Calculated properties

formula	space group	case	method	result
CsNaMoCl6	P312	+2.4% biaxial strain in the (0001) plane, other dimensions held	r2SCAN meta-GGA	largest spin moment on one atom 1.525 μB; energy relative to the unstrained cell 3.307 meV/atom; mean in-plane stress, positive in tension 0.611 GPa
MgV2I6	C2/m	-	optPBE-vdW	largest spin moment on one atom 2.642 μB
V2Se2BrCl	Pm	-	SOGGA11-X	largest spin moment on one atom 2.204 μB
nickel stannate	R-3	-	r2SCAN+rVV10	largest spin moment on one atom 1.690 μB